Simulation summary

Compound  System  Method  Remark  Result
subsurface oxygen occupying an interstitial position in Al-terminated Al3Ti(110)  adsorbate density 10.0 O nm⁻² (7/cell), lowest-energy subsurface position of the weakest-bound atom for depths down to 2.15 Å, remaining adsorbates on the surface  rev-vdW-DF2  the layer reconstructs the surface, and other reconstructions may be lower; metastable, as a structure with another adatom moved lies lower  ν_min(O) (lowest of 3 modes, fixed host) 255 cm-1; O vibrational frequency (second highest of three modes, frozen lattice) 344 cm-1; frozen-host frequency of the hardest of the three vibrational modes of the oxygen atom 524 cm-1
O incorporated interstitially just under the mixed Al–Ni termination of NiAl(110)  O coverage 5.7 atoms/nm² (4 per cell), most weakly bound atom at its most stable site 2.15–4.3 Å below the surface, the rest staying adsorbed  rev-vdW-DF2  -  ν_min(O) (lowest of 3 modes, fixed host) 349 cm-1; O vibrational frequency (second highest of three modes, frozen lattice) 438 cm-1; frozen-host frequency of the hardest of the three vibrational modes of the oxygen atom 451 cm-1
transition state for diffusion of O into the Si-terminated C54-TiSi2(111) surface  axes a < b < c, the most weakly bound atom of an adsorbed layer of 10.3 O atoms/nm² (7 per cell), with the others left on the surface, between its most stable site up to 2.15 Å deep and that 2.15 to 4.3 Å deep  rev-vdW-DF2  the clean surface is partly reconstructed; rough, as the saddle is mainly a motion of other atoms  O vibrational frequency (lower of two transverse modes, frozen lattice) 405 cm-1; vibrational wavenumber of O in the frozen host (upper of two modes normal to the path) 613 cm-1
transition state for O penetration into the Ir(111) surface  the most weakly bound atom of an adsorbed layer of 5.2 O atoms/nm² (3 per cell), with the others left on the surface, between its most stable site up to 2.15 Å deep and that 2.15 to 4.3 Å deep  rev-vdW-DF2  -  O vibrational frequency (lower of two transverse modes, frozen lattice) 321 cm-1; vibrational wavenumber of O in the frozen host (upper of two modes normal to the path) 574 cm-1
transition state for diffusion of O into the Al-terminated θ-CuAl2(001) surface  the most weakly bound atom of an adsorbed layer of 9.6 O atoms/nm² (7 per cell), with the others left on the surface, between its most stable site up to 2.15 Å deep and that 2.15 to 5 Å deep  rev-vdW-DF2  the layer reconstructs the surface, and other reconstructions may be lower; a whole plane shifted sideways, so it may depend on the slab's size  O vibrational frequency (lower of two transverse modes, frozen lattice) 380 cm-1; vibrational wavenumber of O in the frozen host (upper of two modes normal to the path) 523 cm-1
transition state for O penetration into the Ru(0001) surface  1.7 O atoms per nm², between the lowest-energy surface and subsurface (depth ≤ 2.15 Å) sites  rev-vdW-DF2  -  O vibrational frequency (lower of two transverse modes, frozen lattice) 461 cm-1; vibrational wavenumber of O in the frozen host (upper of two modes normal to the path) 666 cm-1
additional O atom in a-Ta36Si14N50  in one cell, at the most stable site, with nearby atoms Si 1.66, Ta 1.99, Ta 2.14 Å away  r2SCAN meta-GGA  a learned potential made the glass  oxygen vibrational wavenumber in the fixed host (lowest of three modes) 402 cm-1; second-highest of the three vibrational frequencies of O in the frozen host 496 cm-1; O vib. freq. (highest of 3, fixed host) 820 cm-1
atomic O on the Pd(111) surface  1.7 O atoms/nm², most stable site  rev-vdW-DF2  -  ν_min(O) (lowest of 3 modes, fixed host) 367 cm-1; O vibrational frequency (second highest of three modes, frozen lattice) 370 cm-1; frozen-host frequency of the hardest of the three vibrational modes of the oxygen atom 427 cm-1
transition state for O penetration into the Cu(100) surface  1.7 O atoms per nm², between the lowest-energy surface and subsurface (depth ≤ 2.15 Å) sites  rev-vdW-DF2  -  O vibrational frequency (lower of two transverse modes, frozen lattice) 386 cm-1; vibrational wavenumber of O in the frozen host (upper of two modes normal to the path) 399 cm-1
transition state of oxygen in-diffusion at the silicon-terminated NbSi2(10-12) surface  the most weakly bound atom of an adsorbed layer of 4.9 O atoms/nm² (5 per cell), with the others left on the surface, between its most stable site up to 2.15 Å deep and that 2.15 to 4.3 Å deep  rev-vdW-DF2  -  O vibrational frequency (lower of two transverse modes, frozen lattice) 260 cm-1; vibrational wavenumber of O in the frozen host (upper of two modes normal to the path) 757 cm-1
an extra O atom in amorphous Ta50N32O18  in one cell, at the most stable site, with nearby atoms Ta 2.00, Ta 2.09, Ta 2.11, Ta 2.17 Å away  r2SCAN meta-GGA  a learned potential made the glass  oxygen vibrational wavenumber in the fixed host (lowest of three modes) 402 cm-1; second-highest of the three vibrational frequencies of O in the frozen host 517 cm-1; O vib. freq. (highest of 3, fixed host) 644 cm-1
atomic O adsorbate on the Si-terminated TaSi2 (10-12) facet  1.0 O/nm², most stable site  rev-vdW-DF2  -  ν_min(O) (lowest of 3 modes, fixed host) 307 cm-1; O vibrational frequency (second highest of three modes, frozen lattice) 371 cm-1; frozen-host frequency of the hardest of the three vibrational modes of the oxygen atom 525 cm-1